DFT results

DFT (r2SCAN) predicts that Al2BiP (P-4m2) (remark: no self-trapped carrier was found) has a hole self-trapping energy of 0.00 eV.